Calculated properties

Q: What does PBEsol give for Ti₂MoIr (Fm3̄m, no. 225) (on the lattice of Ti2MoAl)?
A: The lowest optical phonon at the zone centre (negative if imaginary) is 157.8 cm⁻¹.

Task: estimate the PET-MAD-S 1.6 (machine-learned potential) result for GaAl₃AsSb₃ (Cm, no. 8).
Answer: lowest optical phonon at the zone centre (negative if imaginary) 50.14 cm⁻¹

Q: What does MACE-MPA-0 (machine-learned potential) give for Fe3Ni3Se8 (C2/m)?
A: The lowest optical phonon at the zone centre (negative if imaginary) is 49.38 cm⁻¹.

Q: What does r2SCAN give for WC-type NbN (P6̄m2, no. 187) (+0.5% uniaxial strain along [0001])?
A: The lowest optical phonon at the zone centre (negative if imaginary) is 516.8 cm⁻¹.